Computed values

Ge6Se5Te in No. 12 (under uniaxial strain of -3% in the [100] direction) was studied in r2SCAN, where its longest Se bond length in the first coordination shell equals 3.268 Å and its mean lateral strain ε_lat equals 0.937 %.